Calculated properties

Mn3Ga2O8 in C2/m, #12; r²SCAN+U; cell volume per atom 10.9 A^3/atom
Zr2Pd in Fd-3m, #227; r²SCAN+rVV10; shear modulus 24 GPa; modulus of elasticity in tension 68 GPa
Cu6Zn3Si in P21/m; r²SCAN; cell volume per atom 12.2 A^3/atom
HfPtAl(11-20) slab in P-62m, #189; r²SCAN; surface energy γ 2.00 J/m²
Ac2InTe in Fm-3m, #225; r²SCAN; heat of formation -0.88 eV atom⁻¹
V4P3(0 1 0) slab in Cmcm, #63; r²SCAN; work function φ 4.37 eV
Hf2Ti3C4(0 0 1) slab in C2/m, #12; the study of adsorption in BEEF-vdW (on RPBE's structures); σ_BEEF-vdW(ΔE_ads(Cl)) 0.18 eV
Tl4Nb4O13 in F-43m, #216; r²SCAN+rVV10; heat of formation -2.25 eV atom⁻¹
ZrTaN3 in Pnma, #62; r²SCAN; bulk modulus 265 GPa
Rb2Ge2S5 in C2/c, #15; r²SCAN+rVV10; bulk modulus 17 GPa
Mo7Cr(11-23) slab in R-3m, #166; r²SCAN; work function φ 4.09 eV
BiAsSe3 in R3m, #160; r²SCAN+rVV10; shear modulus 20 GPa; modulus of elasticity in tension 51 GPa
ThHf4N6(1 3 0) slab in Cmcm, #63; the study of adsorption in HSE06+D4 (starting from r²SCAN's structures); energy of adsorption of CO from the D4-corrected HSE06 hybrid functional -1.58 eV
Ag2HgGeTeS3 in Cm, #8; r²SCAN; heat of formation -0.24 eV atom⁻¹
BiMnVO5 in P-1, #2, neutral Mn vacancy, Mn-rich; r²SCAN+U; formation energy E_f 4.51 eV
Ti4CO in R-3m, #166; r²SCAN; shear modulus 36 GPa; modulus of elasticity in tension 100 GPa
AgZn2AlTe4 in I-42m; r²SCAN+rVV10; elongation ratio of the Wulff shape 1; degree of flatness of the equilibrium particle shape 1.03; percentage of total facet area from the dominant form in the equilibrium morphology 52 %; ⟨γ⟩_Wulff 0.46 J/m²; formation energy of a 5 nm nanoparticle -0.354 eV atom⁻¹; ECS sphericity 0.93
Mg (magnesium) in Fm-3m, #225; r²SCAN; heat of formation 0.02 eV atom⁻¹
MgZr3N(1 0 0) slab in Pm-3m, #221; r²SCAN; r2SCAN E_ads(H2O, molecular) -0.72 eV
L12 NdPt3(1 1 1) slab; r²SCAN; work function φ 4.01 eV
Ni2Bi3 in R-3c, #167; r²SCAN; theoretical density 11.15 g/cm3; cohesive energy per atom 3.20 eV atom⁻¹; DOS(EF) 0.55 per eV per atom
Ba3RhZn3 in Cmcm; r²SCAN; shear modulus 10 GPa; modulus of elasticity in tension 27 GPa
Ru5Ir4 in I4/mmm, (211) surface; r²SCAN; surface energy γ 3.08 J/m²
ordered Mg0.2Zn0.8Te in I-4, #82; HSE06; calculated direct gap Eg^dir 2.36 eV; calculated band-gap energy (incl. SOC) 2.06 eV; theoretical density 5.13 g/cm3; E_hull (compound itself excluded from the hull) 8 meV per atom
infinite-layer SrCuO2; r²SCAN; heat of formation -1.93 eV atom⁻¹
GdZrCu4Si4 in P4/mmm, interstitial N; r²SCAN; N binding energy (one added atom) 0.12 eV; ΔV on adding one N atom 8.0 Å^3; M_tot(host cell + one N atom) − M_tot(host cell) 0.00 μB
RuTeSe in P213, #198; r²SCAN+rVV10; theoretical density 8.60 g/cm3; E_hull (compound itself excluded from the hull) 12 meV per atom; cohesive energy per atom 4.41 eV atom⁻¹
BeGeSb2 in I-42d, #122, interstitial Cu; a hydrogen-like model (on r²SCAN+rVV10's band mass) (remark: a hydrogen-like estimate); donor level below the CBM 0.02 eV; energy separation between the deepest defect level and the nearest band edge 0.02 eV
Ti8C3N2(2 2 1) slab in C2/m, #12; the study of a molecule's splitting in DFT (r²SCAN, on a path from the gas that only a learned potential relaxed) (remark: on (221)); r²SCAN barrier height Eb for dissociative chemisorption of gaseous H2O 0.00 eV
Nd3Te2 in Pnma, #62; r²SCAN (remark: 4f levels left out); calculated band-gap energy 0.00 eV
Ba2Mg(BO3)2 in R-3m, #166; r²SCAN; theoretical density 5.05 g/cm3; E_hull (compound itself excluded from the hull) -32 meV per atom; cohesive energy per atom 6.22 eV atom⁻¹
Pt6CuGa in Fm-3m, (110) surface; r²SCAN; surface energy γ 1.81 J/m²